ScIrAl (space group Pnma) by r2SCAN → cell volume per atom 17.1 Å3/atom
Rb2NbI4Br2 (space group C2/m) by r2SCAN+rVV10 shifted to the HSE06 gap → n (E ∥ b, λ = 589 nm) 2.28, n at 589 nm along the indicatrix axis 7° from the crystallographic c axis 2.32, refractive index at 589 nm for light polarized almost perpendicular to the bc plane 2.41
CaMg14CoO16 (space group Pmmm) by r2SCAN → magnetic transition temperature from mean-field theory (MFT) 190 K, Curie–Weiss θ -178 K, bandwidth of spin-wave excitations 34 meV, maximum spin-wave velocity 22 km s⁻¹, smallest spin wave velocity 1.4 km s⁻¹
ZrTaAs (space group I4/mmm) by r2SCAN → average interband contribution to Im(ε) in the 800–2500 nm range 33
Cs2RbVCl6 (space group Fm-3m) by r2SCAN+U+rVV10 → magnetization 0.073 T
MgV4O10 (space group P-1) by r2SCAN+U shifted to the HSE06 gap → real part of the refractive index at 589 nm with the electric field 21° off the b axis 1.99, n at 589 nm along the indicatrix axis 38° from the crystallographic c axis 2.09, n at 589 nm along the indicatrix axis 53° from the crystallographic c axis 2.23
MnUO4 (space group Cmmm) by r2SCAN+U → electron effective mass me* along the c direction 5.5 m₀, b-axis electron effective mass 10 m₀, effective mass of electrons along the crystallographic a axis 37 m₀
Fr2Cr3Se6 (space group C2/m) by r2SCAN+rVV10 → nearest-neighbour Cr–Se distance 2.54 Å, nearest-neighbour Fr–Se distance 3.58 Å
Ag2CuPdCl6 (space group P1) by r2SCAN+rVV10 → hole effective mass at 13° from [1−11] 3.1 m₀, hole effective mass at 19° from the normal to the ac plane 11 m₀, hole effective mass at 22° from [10−1] 19 m₀
Sc4Ag3Zn (space group P4/mmm) by r2SCAN → bulk modulus 87 GPa
FrTcF6 (space group R-3m) by r2SCAN → conduction-band effective mass 14.00 m₀
CuMg2F6 (space group Cmce) by r2SCAN+U → nearest-neighbour Cu–F distance 1.90 Å, nearest-neighbour Mg–F distance 1.94 Å
LaZnAsN (space group R3m) by r2SCAN → fraction of daylight transmitted by a 10-nm-thick film 78 %, hyperbolic bandwidth 0.12 eV, average interband contribution to Im(ε) in the 800–2500 nm range 13
Rb3UPu3S8 (space group R-3m) by r2SCAN+rVV10 → in-plane electron effective mass m*ab 5.2 m₀
Y3Zn (space group Immm) by r2SCAN → density of states at the Fermi energy 0.96 per eV per atom
Ac2GeBr2 (space group R-3m) by r2SCAN+rVV10 → conduction-band effective mass 0.44 m₀
Rb2MgBr3Cl (space group Immm) by r2SCAN + SOC → r2SCAN band gap with spin-orbit coupling 4.85 eV
Ti5CuZn2 (space group I4/mmm) by r2SCAN → cell volume per atom 15.6 Å3/atom
ScNi2Cu (space group I4/mmm) by r2SCAN → cell volume per atom 12.8 Å3/atom
MnNi2PdN (space group P4/mmm) by r2SCAN → reflectivity (450 nm) 45 %, reflectivity (550 nm) 48 %, reflectivity (633 nm) 54 %, reflectivity (650 nm) 56 %
Mn2As (space group Pm) by r2SCAN → magnetic moment per atom 0.00 μB/atom
Ca2FeZnN (space group P4/mmm) by r2SCAN → N quadrupolar coupling magnitude 0.518 MHz, highest ν_NQR(N) 0.388 MHz
Cm4NiRh3 (space group Pmm2) by r2SCAN → N_6d(EF) of curium in states/(eV·Cm atom) 0.39, N_5f(EF) of curium in states/(eV·Cm atom) 0.064, Ni 3d projected DOS at the Fermi level (states/eV per Ni atom) 0.26, Rh 4d projected DOS at the Fermi level (states/eV per Rh atom) 0.21
La3AlSn2 (space group Pnma) by r2SCAN → magnetic moment per atom 0.00 μB/atom